compound & space group & system & method & remark & isotropic ²⁹Si hyperfine coupling a [MHz] & axial ²⁹Si hyperfine coupling b (A∥ = a + 2b) [MHz] \\
\hline
Si & - & C-Au pair ($\mathrm{C_{i}}$–$\mathrm{Au_{Si}}$), charge -2, spin 1/2, about Cs symmetry, nucleus: Si with 4 Si at 2.34 to 2.36 Å, 3.23 Å from the atom with the most spin, mean of 2 alike & r2SCAN on HSE06 geometries & another electronic state than HSE06's; the isotropic part lacks core polarization & -6.23 & -1.10 \\
quartz (SiO$_{2}$) & P3$_{2}$21, #154 & Ga-B pair (GaSi–BSi), charge -1, spin 1/2, about C1 symmetry, nucleus: Si with 4 O at 1.60 to 1.63 Å, 3.17 Å from the atom with the most spin & DD-PBE0 on HSE06 geometries & the isotropic part lacks core polarization & 2.27 & -0.44 \\
4H-SiC & - & vacancy-Ge pair (VC–GeSi), 4H polytype, charge +1, spin 1/2, on the hexagonal site of Si and the quasi-cubic site of C, about Cs symmetry, nucleus: Si with 3 C at 1.85 to 1.90 Å, with the most spin, mean of 2 alike & hybrid DFT (HSE06) & the isotropic part lacks core polarization & -126 & -17.7 \\
zinc blende SiGe & F-43m, #216 & F-vacancy pair ($\mathrm{F_{i}}$–$\mathrm{Va_{Ge}}$), an ordered alloy, charge -2, spin 1/2, about Cs symmetry, nucleus: Si with 4 Ge at 2.39 to 2.41 Å, 2.39 Å from the atom with the most spin, mean of 2 alike & r2SCAN on HSE06 geometries & the isotropic part lacks core polarization & -9.40 & -2.27 \\